{"formula": "adsorbate-free W (110) facet", "case": "surface W atom (bonded to H and 10 W; level with the adsorbate-free surface's top heavy atom; one of 2 alike) beside the adsorbed product of the step SiH3(NiPr2) → SiH3* + NiPr2*, coverage 0.88 per nm²", "xc": "RPBE ΔSCF on r²SCAN+rVV10 geometries", "remark": "its lab check passed, but had no case like this; the product may have lower forms", "E_B(W 4f7/2) (E_F = 0, calibrated to one experimental line) [eV]": 31.06, "ΔE_B(W 4f7/2) relative to the substrate line [eV]": -0.33}